- β-Si3N4(0001) with 6.0 F and 6.0 NH per nm², etch step (*N)2SiF2 + CH3F(g) → (*N)SiF3 + *N(CH3) (CH3F breaking the Si-N back bond; once the site has reacted with 1 HF; the site also has a dative bond to *NH2), 1.50 nm² cell: HSE06-D3(BJ)//r²SCAN+rVV10 (remark: one edge is a state of the slab's back) calculated energy gap Eg of the thin slab with its surface states prior to the reaction 5.00 eV, energy of the highest occupied state of the initial slab, referenced to vacuum -7.13 eV, vacuum-aligned LUMO level of the starting slab -2.13 eV, calculated thin-slab bandgap (transition state, surface states included) 2.55 eV, calculated band gap of the thin slab with adsorbed products, including surface states 4.99 eV
- amorphous SiO₂ surface with 1.4 free OH/nm², etch step (*O)SiF3 + HF(g) + NH3(g) → *OH + NH3(g) + SiF4(g) (HF breaking the last Si-O back bond, with NH3 as the proton's relay; once the site has reacted with 2 HF), Si site with initial Si-F bond lengths of 1.56, 1.57 and 1.58 Å and Si-O of 1.59 Å, cleavage of the 1.59 Å bond, 1.45 nm² surface cell: HSE06-D3(BJ)//r²SCAN+rVV10 (remark: one patch of a glass that a learned potential made; one site of one small amorphous model; the saddle covers only a later part of the step; the surface is metastable, as it has a lower form) calculated thin-slab bandgap (transition state, surface states included) 6.83 eV
- Si(110), with one H on each top Si atom, etch step I2(g) → I (on a further Si) + I (on a further Si), with the surface's Si-Si parted, and Si-H formed (the first reaction of I2 near the Si-Si back bond of (*Si)(*SiH)2SiI), 1.25 nm² cell: HSE06-D3(BJ)//r²SCAN+rVV10 (remark: its k-points omit Γ, so the gap may be too wide) calculated energy gap Eg of the thin slab with its surface states prior to the reaction 2.50 eV, energy of the highest occupied state of the initial slab, referenced to vacuum -5.71 eV, vacuum-aligned LUMO level of the starting slab -3.20 eV, calculated band gap of the thin slab with adsorbed products, including surface states 1.56 eV
- (100)-oriented Si₀.₅Ge₀.₅ with a 2×1 surface whose dimer atoms each carry one H, etch step (*Si)Ge(OH)3 + H2O(g) → *SiH + Ge(OH)4(g) (H2O breaking the last Ge-Si back bond; once the site has reacted with 2 H2O), Ge site with initial Ge-O bond lengths of 1.78, 1.79 and 1.80 Å and Ge-Si of 2.39 Å, cleavage of the 2.39 Å bond, 1.22 nm² surface cell: HSE06-D3(BJ)//r²SCAN+rVV10 (remark: its k-points omit Γ, so the gap may be too wide; one random arrangement of the alloy) calculated energy gap Eg of the thin slab with its surface states prior to the reaction 2.22 eV, energy of the highest occupied state of the initial slab, referenced to vacuum -5.23 eV, vacuum-aligned LUMO level of the starting slab -3.02 eV, calculated thin-slab bandgap (transition state, surface states included) 1.94 eV
- hydroxylated α-Al₂O₃(0001) (15.3 bridging OH nm⁻²), reaction O-H* + NbF5 → O-NbF4* + HF (first ligand exchange), cell area 1.37 nm²: HSE06-D3(BJ)//r²SCAN+rVV10 calculated initial band gap Eg of the thin slab with its surface states 5.65 eV, energy of the slab's highest occupied state with respect to vacuum prior to reaction -6.33 eV, E_LUMO − E_vac of the slab before reaction -0.68 eV, calculated electronic gap of the thin slab model with its surface states in the TS structure 4.78 eV, calculated gap between the highest occupied and lowest unoccupied levels of the reacted thin slab (surface states included, any gaseous product removed) 5.36 eV, highest occupied level of the slab relative to the vacuum level after the reaction and removal of any gaseous product -7.67 eV
- H-terminated Ge(111) (one H per surface Ge atom), etch step (*Ge)GeH(OH)2 + HCl(g) → *GeH + GeHCl(OH)2(g) (HCl breaking the last Ge-Ge back bond), cell area 1.25 nm²: HSE06-D3(BJ)//r²SCAN+rVV10 (remark: its k-points omit Γ, so the gap may be too wide) calculated energy gap Eg of the thin slab with its surface states prior to the reaction 1.82 eV, energy of the highest occupied state of the initial slab, referenced to vacuum -4.92 eV, vacuum-aligned LUMO level of the starting slab -3.10 eV, calculated thin-slab bandgap (transition state, surface states included) 1.82 eV, calculated electronic band gap of the thin slab model at the end of the step, including surface states, with any evolved gas removed 1.82 eV, highest occupied energy level of the slab relative to vacuum after the reaction step and removal of any gaseous product -4.87 eV
- 4H-SiC(0001):OH, one OH group per outermost Si, reaction O-H* + Si2Cl6 → O-Si(SiCl3)Cl2* + HCl (first ligand exchange; SiCl3 = trichlorosilyl), cell area 0.98 nm²: HSE06-D3(BJ)//r²SCAN+rVV10 (remark: on the hexagonally stacked one of this polytype's two terraces) calculated initial band gap Eg of the thin slab with its surface states 3.38 eV, energy of the slab's highest occupied state with respect to vacuum prior to reaction -6.31 eV, E_LUMO − E_vac of the slab before reaction -2.92 eV, calculated gap between the highest occupied and lowest unoccupied levels of the reacted thin slab (surface states included, any gaseous product removed) 3.38 eV, highest occupied level of the slab relative to the vacuum level after the reaction and removal of any gaseous product -6.96 eV, lowest unoccupied eigenvalue of the final-state slab (E_vac = 0, any gas-phase product removed) -3.58 eV